formula & system & functional & remark & result \\
\hline
free-standing HfO2 slab (parent phase: monoclinic P21/c, orientation: (-101), cation layers: 8) & after adsorption of 1 HF per 35 Å² on each of the two surfaces & one-shot HSE06 on r2SCAN+rVV10 orbitals and geometries & this method missed its lab check; sensitive to the arrangement of H; the k-mesh can miss a band edge & IE from the bulk valence band edge (two-face mean) 8.41 eV \\
unsupported (100) nanosheet comprising 6 cationic layers of orthorhombic Pca21-ZrO2 & [001] polar axis, added O coverage of 1 per 26 Å² on each face, bound as peroxide & r2SCAN+rVV10 & the same calculation in HSE06 missed its lab check; it may have no barrier to the lower form; only metastable; the k-mesh can miss a band edge & IE from the bulk valence band edge (two-face mean) 7.69 eV \\
a free-standing (001) film of 6 cation layers cut from antipolar orthorhombic (Pbca) Hf0.5Zr0.5O2 & indexed on a 10.0 × 5.2 × 5.1 Å cell, Hf and Zr in alternate planes, with 2 H2O taken up on each face per 53 Å² cell & r2SCAN+rVV10 & not checked against measurements; sensitive to the arrangement of H; the k-mesh can miss a band edge & IP (average of both sides) 6.45 eV; average electron affinity (EA) of the top and bottom surfaces 1.80 eV; calculated band gap (counting any surface states) 4.65 eV \\